formula  space group  functional  result
tetragonal CaCuSF  P4/nmm  HSE06  high-frequency relative permittivity 4.72; refraction index 2.17; n_max − n_min 0.279; electronic zero-frequency reflectivity R(0) 0.137; high-frequency polarizability α_∞ 7.93 Å³ per formula unit
ZnWN2  P63/mmc  HSE06  high-frequency relative permittivity 11.1; refraction index 3.34; n_max − n_min 0.763; electronic zero-frequency reflectivity R(0) 0.290; high-frequency polarizability α_∞ 7.24 Å³ per formula unit
Sr4MoO6  C2/c  r2SCAN+U and HSE06  high-frequency relative permittivity 3.98; ionic contribution to the dielectric constant 12.7; refraction index 2.00; n_max − n_min 0.110; electronic zero-frequency reflectivity R(0) 0.111; high-frequency polarizability α_∞ 19.9 Å³ per formula unit
tetragonal CaHfV2O8  I-4m2  r²SCAN  high-frequency relative permittivity 4.31; ionic contribution to the dielectric constant 10.4; refraction index 2.07; n_max − n_min 0.210; electronic zero-frequency reflectivity R(0) 0.122; high-frequency polarizability α_∞ 18.7 Å³ per formula unit
spinel ZnAl2S4  -  HSE06  high-frequency relative permittivity 5.68; refraction index 2.38; n_max − n_min 0.000; electronic zero-frequency reflectivity R(0) 0.167; high-frequency polarizability α_∞ 18.3 Å³ per formula unit
trigonal CaMg2SbAs  P3m1  HSE06  high-frequency relative permittivity 8.40; refraction index 2.90; n_max − n_min 0.066; electronic zero-frequency reflectivity R(0) 0.237; high-frequency polarizability α_∞ 21.7 Å³ per formula unit
U3O8(OH)2  P-1  HSE06  high-frequency relative permittivity 3.57; refraction index 1.89; n_max − n_min 0.138; electronic zero-frequency reflectivity R(0) 0.095; high-frequency polarizability α_∞ 23.8 Å³ per formula unit
hexagonal BaZnOTe  P6_3mc  r2SCAN and r2SCAN+rVV10  high-frequency relative permittivity 5.53; ionic contribution to the dielectric constant 5.53; refraction index 2.35; n_max − n_min 0.309; electronic zero-frequency reflectivity R(0) 0.163; high-frequency polarizability α_∞ 14.6 Å³ per formula unit